Simulation summary

At the MACE-MPA-0 (machine-learned potential) level, In₂Sn₂BiSb in Pm, monoclinic shows a mean atomic volume of 30.6 Å³/atom. At the HSE06 level, a (0001)-oriented trilithium arsenide surface in P6₃/mmc, hexagonal (3.9 Å thick) shows an electron affinity (EA) of 1.69 eV. At the M11 level, Yb2O2S in P-3m1 shows a median photon energy of the optical transitions of 13.69 eV. According to HSE06, a (010)-oriented Cs₂Pb₂STe₂ surface in C2/m, monoclinic (10.5 Å thick) has a theoretical VBM–CBM gap of 1.78 eV. According to PBEsol, Pt₂Cu₃ in P4₂/m, tetragonal has a bulk modulus K of 212 GPa. According to PBEsol, the (100) surface of InAl2N3 in Imm2 (9.6 Å film) has an ionization energy of 5.42 eV. At the HSE12 level, a neutral vacancy on the fluorine sublattice (site 1 of 3) in CuZnF₅ in C2/c, monoclinic (28-atom supercell) (remark: not the ground state; doubtful) shows a theoretical width of the largest electronic gap close to EF of 1.794 eV. According to HSE06, Fe₅Co in P2/m, monoclinic has a magnetization M of 2.73 μB per atom. At the OFR2 level, RuNi₅Al₆ in Cmmm, orthorhombic shows a DOS near EF (about ±0.4 eV) of 0.469 states/eV per atom. At the r²SCAN level, a neutral vacancy on the ruthenium sublattice in La₂RuFeSi₄ in Amm2, orthorhombic (32-atom supercell) shows a DOS near EF (about ±0.4 eV) of 0.520 states/eV per atom. At the r²SCAN level, Li₄SO in P4/mmm, tetragonal (remark: doubtful: it includes the strain energy of another functional's geometry) shows a mixing enthalpy with respect to Fm3̄m Li₂S and Fm3̄m Li₂O of 135.9 meV per atom. According to HSE06, the (0001) surface of EuHg3 in P63/mmc (10.1 Å film) (remark: not the ground state) has a theoretical VBM–CBM gap of 0.00 eV. At the PBEsol level, silicon replacing tin in ZrPt₆Sn in P4/mmm, tetragonal (substituted fraction x = 1/4) shows an energy of substitution of 0.30 eV. At the SOGGA level, a (101̄0)-oriented Mg₃RhCu₂In₃ surface in P6̄2m, hexagonal (19.7 Å thick) shows a work function of 4.10 eV. At the HSE06 level, a neutral silver antisite on the zinc site in LaAg₂Zn in R3̄m, rhombohedral (32-atom supercell) shows a DOS near EF (about ±0.4 eV) of 0.549 states/eV per atom. At the r²SCAN level, lanthanum replacing barium in BaMgB₂O₅ in C2, monoclinic (substituted fraction x = 1/6) shows a length of lattice vector a of 6.351 angstrom, a unit-cell parameter b of 9.171 angstrom, a unit-cell parameter c of 4.067 angstrom, an average distance from the impurity site to the 10 nearest atoms of 2.723 angstrom and a volume change per atom of -0.491 %. According to r²SCAN, Ag4Hg2Sn2SeS3Te4 in Cm (remark: doubtful: it includes the strain energy of another functional's geometry) has a mixing enthalpy with respect to Fmm2 Ag₂HgSnSe₂Te₂ and Fmm2 Ag₂HgSnS₂Te₂ of 0.025 meV per atom. According to PBEsol, silicon replacing gallium (site 1 of 3) in La₂Pd₃InGa₄ in C222, orthorhombic (substituted fraction x = 1/12) has an energy of substitution of -0.29 eV. At the r²SCAN level, hafnium replacing platinum in platinum dinitride in Pa3̄, cubic (substituted fraction x = 1/8) shows a length of lattice vector a of 4.874 angstrom, an average distance from the impurity site to the 6 nearest atoms of 2.168 angstrom and a volume change per atom of 2.890 %. At the optB86b-vdW level, a (112̄0)-oriented ordered GeS₀.₅Te₀.₅ surface in R3m, rhombohedral (4.0 Å thick) shows an ionization energy of 5.00 eV. At the PBEsol level, CaCuAs in P6̄2m, hexagonal (remark: without LO-TO splitting) shows a highest-frequency Γ mode without LO–TO splitting of 282 cm^-1. According to optPBE-vdW, a (100)-oriented Ni₇GaP₂ surface in I4/mmm, tetragonal (3.6 Å thick) (remark: doubtful: it includes the strain energy of another functional's geometry) has a surface formation energy of 1.72 J m⁻². At the PBEsol level, tin replacing aluminum in Ir₇Al in Fm3̄m, cubic (substituted fraction x = 1/4) shows a DOS near EF (about ±0.4 eV) of 0.830 states/eV per atom. At the r2SCAN+D3(BJ)-ATM+SOC level, ScCu₅Ga₆Si in Cm, monoclinic (two dopants in close proximity) shows a DOS near EF (about ±0.4 eV) of 0.253 states/eV per atom.